NH$_2$/H-terminated Si(100)-(2×1) (one of each per dimer, all NH$_2$ on the same side of the dimer row), band of the antisymmetric N-H stretch of weakly hydrogen-bonded NH2 bonded to Si (one mode per cell) at the reacting site after the step N-H* + SiMe3(NMe2) → N-SiMe3* + HNMe2, 1.2 nm² cell; rev-vdW-DF2 (remark: the product may have lower forms); ⟨d⟩ of the stretching bonds: 1.022 Å
β-Si$_3$N$_4$(0001) with 6.0 NH$_2$/nm² and 6.0 NH/nm², band of the antisymmetric Si-H stretch of SiH2 bonded to I and N (one mode per cell) at the reacting site after the step N-H* + SiH2I2 → N-SiH2I* + HI, 1.5 nm² cell; r2SCAN+rVV10 (remark: the product may have lower forms); ⟨d⟩ of the stretching bonds: 1.479 Å; longitudinal Cartesian force constant between the bonded atoms: 17.0 eV/Å²
OH-terminated amorphous SiO$_2$ (4.1 OH nm⁻²), band of the O-H stretch of hydrogen-bonded OH bonded to Si (the lower in wavenumber of 2 such; one mode per cell) at the reacting site before the step O-H* + SiMe3(NMe2) → O-SiMe2(NMe2)* + CH4, 1.5 nm² cell; DFT-PBEsol (remark: one small patch, and a learned potential made the glass); ⟨d⟩ of the stretching bonds: 1.000 Å
hydroxylated ($\bar{1}$11) surface of monoclinic HfO$_2$ with 2.3 terminal OH/nm² and 2.3 bridging OH/nm², band of the Hf-Cl stretch of Cl bonded to Hf (mixed with the skeletal bend at Hf bonded to three Cl and three O; skeletal bend at Hf bonded to Cl and six O; one mode per cell) at the reacting site before the step O-HfCl3* + H2O → O-HfCl2(OH)* + HCl (earlier: HfCl4 binds at O-H and loses Cl as HCl), 1.3 nm² cell; DFT-PBEsol; ⟨d⟩ of the stretching bonds: 2.345 Å
OH/H-terminated Ge(100)-(2×1) (one of each per dimer, all OH on the same side of the dimer row), band of the Ge-H stretch of GeH bonded to three Ge (3 modes per cell) at the reacting site before the step O-H* + HfCl4 → O-HfCl3* + HCl, 1.3 nm² cell; DFT-PBEsol; ⟨d⟩ of the stretching bonds: 1.548 Å
OH-terminated amorphous Al$_2$O$_3$ (7.2 OH nm⁻²), band of the O-H stretch of OH bonded to Al (one mode per cell) at the reacting site before the step O-H* + SiMe3(NMe2) → O-SiMe3* + HNMe2, 1.1 nm² cell; r2SCAN+rVV10 (remark: one small patch, and a learned potential made the glass); ⟨d⟩ of the stretching bonds: 0.956 Å; longitudinal Cartesian force constant between the bonded atoms: 52.2 eV/Å²